1. HfIn₂ [Cmmm, #65], (010) slab, 13.5 Å film: AM05 workfunction 3.63 eV
2. Au₂Ga₂Zn [P-3m1, #164], (0001) slab, 10.5 Å film: TASK (remark: doubtful: the k-mesh, or the interpolation on it, may be too coarse) workfunction 4.50 eV
3. Al₈Si [I4/mmm, #139], (101) slab, 14.4 Å film: HSE12 workfunction 4.19 eV
4. Pt4Au, (101) film, about 10 Å thick ({531} on the underlying cubic axes): GGA-PBEsol workfunction 5.32 eV
5. AuIn₄Rh [P4/mmm, #123], (101) slab, 7.4 Å film: BEEF-vdW workfunction 4.24 eV
6. CrPd₈ [I4/mmm, #139], (110) slab, 11.6 Å film: HSE (remark: not the ground state) workfunction 4.99 eV
7. SnSi3CGe3 [Amm2], (010) surface, 8.2 Å film: HSE workfunction 4.78 eV
8. GeNi₂Y, (10-10) film, about 10 Å thick (on the ordered crystal's own axes), with Co for the outermost Ni: HSE (remark: doubtful) workfunction 3.08 eV
9. Au₂PdSn₆, (100) film, about 10 Å thick (on the ordered crystal's own axes), with Ge for the outermost Sn: r²SCAN workfunction 4.63 eV
10. CoHfSi₂Zr [I-4m2, #119], (100) slab, 7.6 Å film: HSE (remark: doubtful) workfunction 4.07 eV
11. SrAuZn3 [I4mm], (100) surface, 8.5 Å film: r²SCAN+SOC workfunction 3.36 eV
12. AsCu₂SbSr [P4/nmm, #129], (100) slab, 4.4 Å film: HSE workfunction 4.08 eV